Calculated properties

According to r2SCAN, an O interstitial adjacent to Ti substituting for In in bixbyite indium oxide (No. 206) (-1 charge state, on the indium site with 6 oxygen neighbors between 2.13 and 2.23 Å) (remark: such values missed their lab check) has an initial-state ΔBE(O 1s) vs. defect-free crystal (single atom at r = 3.2 Å from defect center) of -0.38 eV, an initial-state O 1s core-level binding-energy shift relative to the perfect crystal (single atom 3.4 Å from the defect center, lower value of the 2 inequivalent sites at that distance) of -0.80 eV, an initial-state ΔE_B(O 1s) w.r.t. perfect crystal (one atom at r = 3.4 Å from defect center, higher-valued of 2 site types at this r) of -0.37 eV, an initial-state O 1s core-level binding-energy shift relative to the perfect crystal (single atom 3.5 Å from the defect center, lower value of the 2 inequivalent sites at that distance) of -0.84 eV and an initial-state ΔE_B(O 1s) w.r.t. perfect crystal (one atom at r = 3.5 Å from defect center, higher-valued of 2 site types at this r) of -0.19 eV.

At the r2SCAN level, Y substituting for Hf adjacent to Ta substituting for Hf in monoclinic hafnium oxide (in the q = 0 charge state) (remark: such values missed their lab check) shows an initial-state ΔBE(O 1s) vs. defect-free crystal (single atom at r = 0.6 Å from defect center) of 0.23 eV, an initial-state O 1s core-level binding-energy shift relative to the perfect crystal (single atom 2.4 Å from the defect center, lower value of the 2 inequivalent sites at that distance) of -0.31 eV, an initial-state ΔE_B(O 1s) w.r.t. perfect crystal (one atom at r = 2.4 Å from defect center, higher-valued of 2 site types at this r) of 0.31 eV, an initial-state ΔBE(O 1s) vs. defect-free crystal (single atom at r = 2.5 Å from defect center) of -0.32 eV, an initial-state ΔBE(O 1s) vs. defect-free crystal (single atom at r = 2.8 Å from defect center) of 0.57 eV and an initial-state ΔBE(O 1s) vs. defect-free crystal (single atom at r = 2.9 Å from defect center) of 0.15 eV.

According to r2SCAN, La substituting for Zr adjacent to Al substituting for Zr in HZO (No. 7) (polar orthorhombic phase, alternating Hf/Zr (001) layers, charge state -2) (remark: such values missed their lab check) has an initial-state ΔBE(O 1s) vs. defect-free crystal (single atom at r = 3.4 Å from defect center) of -0.47 eV, an initial-state O 1s core-level binding-energy shift relative to the perfect crystal (single atom 3.5 Å from the defect center, lower value of the 2 inequivalent sites at that distance) of -1.06 eV, an initial-state ΔE_B(O 1s) w.r.t. perfect crystal (one atom at r = 3.5 Å from defect center, higher-valued of 2 site types at this r) of -0.31 eV, an initial-state ΔBE(O 1s) vs. defect-free crystal (single atom at r = 3.8 Å from defect center) of -0.19 eV, an initial-state O 1s core-level binding-energy shift relative to the perfect crystal (single atom 4.0 Å from the defect center, lower value of the 2 inequivalent sites at that distance) of -0.58 eV and an initial-state ΔE_B(O 1s) w.r.t. perfect crystal (one atom at r = 4.0 Å from defect center, higher-valued of 2 site types at this r) of -0.49 eV.

According to r2SCAN, Mg substituting for Zr adjacent to C substituting for O in monoclinic zirconia (-2 charge state, on the oxygen site with 3 zirconium neighbors between 2.05 and 2.16 Å) (remark: such values missed their lab check) has an initial-state ΔBE(O 1s) vs. defect-free crystal (single atom at r = 2.1 Å from defect center) of -0.53 eV, an initial-state ΔBE(O 1s) vs. defect-free crystal (single atom at r = 2.2 Å from defect center) of -0.65 eV, an initial-state ΔBE(O 1s) vs. defect-free crystal (single atom at r = 2.5 Å from defect center) of -0.60 eV, an initial-state ΔBE(O 1s) vs. defect-free crystal (single atom at r = 2.7 Å from defect center) of -0.75 eV, an initial-state ΔBE(O 1s) vs. defect-free crystal (single atom at r = 2.9 Å from defect center) of -0.49 eV and an initial-state ΔBE(O 1s) vs. defect-free crystal (single atom at r = 3.0 Å from defect center) of 1.32 eV.